## LaSbSiO6 [P-6c2], temperature: 300
Boltzmann equation in PET-MAD, on a structure that the potential relaxed and DFT didn't results
off-diagonal share of the lattice thermal conductivity at 300 K in an MLIP-based BTE calculation: 2.61 %
four-phonon scattering fraction for heat-carrying phonons at 300 K (BTE, MLIP): 2.8 %
Λ at κ$_{cum}$/κ$_{L}$ = 0.5 (MLP-based phonon BTE, 300 K): 40.8 nm
lattice thermal conductivity along the a axis at 300 K from the Boltzmann transport equation with a machine learning interatomic potential: 11.43 W/mK
κ$_{ph}$,b (300 K, MLIP + BTE): 11.43 W/mK
c-axis κ$_{lat}$ at 300 K from Boltzmann transport with a machine-learned force field: 10.90 W/mK

## lithium iron(III) oxide (LiFeO$_{2}$) [R$\bar{3}$m, rhombohedral], temperature: 300
Boltzmann equation in PET-OMat, on a structure that the potential relaxed and DFT didn't results
off-diagonal share of the lattice thermal conductivity at 300 K in an MLIP-based BTE calculation: 5.93 %
four-phonon scattering fraction for heat-carrying phonons at 300 K (BTE, MLIP): 15.6 %
Λ at κ$_{cum}$/κ$_{L}$ = 0.5 (MLP-based phonon BTE, 300 K): 10.9 nm
lattice thermal conductivity along the a axis at 300 K from the Boltzmann transport equation with a machine learning interatomic potential: 8.23 W/mK
κ$_{ph}$,b (300 K, MLIP + BTE): 8.23 W/mK
c-axis κ$_{lat}$ at 300 K from Boltzmann transport with a machine-learned force field: 3.63 W/mK

## ZnGeAs2 [I-42d], temperature: 300
Boltzmann equation in PET-MAD, on a structure that the potential relaxed and DFT didn't results
off-diagonal share of the lattice thermal conductivity at 300 K in an MLIP-based BTE calculation: 1.36 %
four-phonon scattering fraction for heat-carrying phonons at 300 K (BTE, MLIP): 8.4 %
Λ at κ$_{cum}$/κ$_{L}$ = 0.5 (MLP-based phonon BTE, 300 K): 165.6 nm
lattice thermal conductivity along the a axis at 300 K from the Boltzmann transport equation with a machine learning interatomic potential: 21.44 W/mK
κ$_{ph}$,b (300 K, MLIP + BTE): 21.44 W/mK
c-axis κ$_{lat}$ at 300 K from Boltzmann transport with a machine-learned force field: 21.47 W/mK
experiment: thermal conductivity = 11.3 W/(m K) (298 K), thermal conductivity = 0.11 W/(cm K), or 11 W/(m K) (300 K)

## magnesium selenide (MgSe) [P6$_{3}$mc, hexagonal], temperature: 300, grain: 20
Boltzmann equation in PET-MAD, on a structure that the potential relaxed and DFT didn't results
off-diagonal share of the lattice thermal conductivity at 300 K in an MLIP-based BTE calculation: 0.19 %
four-phonon scattering fraction for heat-carrying phonons at 300 K (BTE, MLIP): 18.9 %
Λ at κ$_{cum}$/κ$_{L}$ = 0.5 (MLP-based phonon BTE, 300 K): 78.6 nm
lattice thermal conductivity along the a axis at 300 K from the Boltzmann transport equation with a machine learning interatomic potential: 21.89 W/mK
κ$_{ph}$,b (300 K, MLIP + BTE): 21.89 W/mK
c-axis κ$_{lat}$ at 300 K from Boltzmann transport with a machine-learned force field: 25.67 W/mK

## YCu$_{2}$ScO$_{4}$ [R$\bar{3}$m, rhombohedral], temperature: 300
Boltzmann equation in PET-MAD, on a structure that the potential relaxed and DFT didn't results
off-diagonal share of the lattice thermal conductivity at 300 K in an MLIP-based BTE calculation: 2.21 %
four-phonon scattering fraction for heat-carrying phonons at 300 K (BTE, MLIP): 10.7 %
Λ at κ$_{cum}$/κ$_{L}$ = 0.5 (MLP-based phonon BTE, 300 K): 78.4 nm
lattice thermal conductivity along the a axis at 300 K from the Boltzmann transport equation with a machine learning interatomic potential: 11.93 W/mK
κ$_{ph}$,b (300 K, MLIP + BTE): 11.93 W/mK
c-axis κ$_{lat}$ at 300 K from Boltzmann transport with a machine-learned force field: 14.05 W/mK

## MgCo$_{2}$As$_{2}$O$_{8}$ [C2/m, monoclinic], temperature: 300
Boltzmann equation in PET-OMat, on a structure that the potential relaxed and DFT didn't results
off-diagonal share of the lattice thermal conductivity at 300 K in an MLIP-based BTE calculation: 5.00 %
four-phonon scattering fraction for heat-carrying phonons at 300 K (BTE, MLIP): 3.0 %
Λ at κ$_{cum}$/κ$_{L}$ = 0.5 (MLP-based phonon BTE, 300 K): 35.4 nm
lattice thermal conductivity along the a axis at 300 K from the Boltzmann transport equation with a machine learning interatomic potential: 7.48 W/mK
κ$_{ph}$,b (300 K, MLIP + BTE): 7.47 W/mK
c-axis κ$_{lat}$ at 300 K from Boltzmann transport with a machine-learned force field: 8.19 W/mK

## Cs2SnTe3 [P-1], temperature: 300
Boltzmann equation in PET-MAD, on a structure that the potential relaxed and DFT didn't results
off-diagonal share of the lattice thermal conductivity at 300 K in an MLIP-based BTE calculation: 32.80 %
four-phonon scattering fraction for heat-carrying phonons at 300 K (BTE, MLIP): 15.5 %
Λ at κ$_{cum}$/κ$_{L}$ = 0.5 (MLP-based phonon BTE, 300 K): 4.9 nm
lattice thermal conductivity along the a axis at 300 K from the Boltzmann transport equation with a machine learning interatomic potential: 0.33 W/mK
κ$_{ph}$,b (300 K, MLIP + BTE): 0.24 W/mK
c-axis κ$_{lat}$ at 300 K from Boltzmann transport with a machine-learned force field: 0.26 W/mK

## Li2Zn2Al2AsP3 [P-4m2], temperature: 300
Boltzmann equation in PET-MAD, on a structure that the potential relaxed and DFT didn't results
off-diagonal share of the lattice thermal conductivity at 300 K in an MLIP-based BTE calculation: 1.86 %
four-phonon scattering fraction for heat-carrying phonons at 300 K (BTE, MLIP): 6.6 %
Λ at κ$_{cum}$/κ$_{L}$ = 0.5 (MLP-based phonon BTE, 300 K): 72.2 nm
lattice thermal conductivity along the a axis at 300 K from the Boltzmann transport equation with a machine learning interatomic potential: 10.99 W/mK
κ$_{ph}$,b (300 K, MLIP + BTE): 10.99 W/mK
c-axis κ$_{lat}$ at 300 K from Boltzmann transport with a machine-learned force field: 6.08 W/mK

## trigonal yttrium oxysulfide, temperature: 300
Boltzmann equation in PET-MAD, on a structure that the potential relaxed and DFT didn't results
off-diagonal share of the lattice thermal conductivity at 300 K in an MLIP-based BTE calculation: 0.92 %
four-phonon scattering fraction for heat-carrying phonons at 300 K (BTE, MLIP): 3.9 %
Λ at κ$_{cum}$/κ$_{L}$ = 0.5 (MLP-based phonon BTE, 300 K): 42.4 nm
lattice thermal conductivity along the a axis at 300 K from the Boltzmann transport equation with a machine learning interatomic potential: 15.44 W/mK
κ$_{ph}$,b (300 K, MLIP + BTE): 15.44 W/mK
c-axis κ$_{lat}$ at 300 K from Boltzmann transport with a machine-learned force field: 10.89 W/mK

## Ba$_{3}$Al$_{6}$Ge$_{2}$O$_{16}$ [P1, triclinic], temperature: 300
Boltzmann equation in PET-MAD, on a structure that the potential relaxed and DFT didn't results
off-diagonal share of the lattice thermal conductivity at 300 K in an MLIP-based BTE calculation: 40.32 %
four-phonon scattering fraction for heat-carrying phonons at 300 K (BTE, MLIP): 12.6 %
Λ at κ$_{cum}$/κ$_{L}$ = 0.5 (MLP-based phonon BTE, 300 K): 3.1 nm
lattice thermal conductivity along the a axis at 300 K from the Boltzmann transport equation with a machine learning interatomic potential: 1.37 W/mK
κ$_{ph}$,b (300 K, MLIP + BTE): 1.23 W/mK
c-axis κ$_{lat}$ at 300 K from Boltzmann transport with a machine-learned force field: 2.02 W/mK

## Sr$_{2}$Dy$_{2}$CuAuTe$_{3}$Se$_{3}$ [P2$_{1}$/m, monoclinic], temperature: 300
Boltzmann equation in PET-OMat, on a structure that the potential relaxed and DFT didn't results
off-diagonal share of the lattice thermal conductivity at 300 K in an MLIP-based BTE calculation: 43.00 %
four-phonon scattering fraction for heat-carrying phonons at 300 K (BTE, MLIP): 14.0 %
Λ at κ$_{cum}$/κ$_{L}$ = 0.5 (MLP-based phonon BTE, 300 K): 2.6 nm
lattice thermal conductivity along the a axis at 300 K from the Boltzmann transport equation with a machine learning interatomic potential: 0.36 W/mK
κ$_{ph}$,b (300 K, MLIP + BTE): 0.64 W/mK
c-axis κ$_{lat}$ at 300 K from Boltzmann transport with a machine-learned force field: 0.31 W/mK

## NaIrSe$_{2}$ [R$\bar{3}$m, rhombohedral], temperature: 300
Boltzmann equation in PET-MAD, on a structure that the potential relaxed and DFT didn't results
off-diagonal share of the lattice thermal conductivity at 300 K in an MLIP-based BTE calculation: 2.11 %
four-phonon scattering fraction for heat-carrying phonons at 300 K (BTE, MLIP): 12.8 %
Λ at κ$_{cum}$/κ$_{L}$ = 0.5 (MLP-based phonon BTE, 300 K): 20.1 nm
lattice thermal conductivity along the a axis at 300 K from the Boltzmann transport equation with a machine learning interatomic potential: 6.78 W/mK
κ$_{ph}$,b (300 K, MLIP + BTE): 6.78 W/mK
c-axis κ$_{lat}$ at 300 K from Boltzmann transport with a machine-learned force field: 1.51 W/mK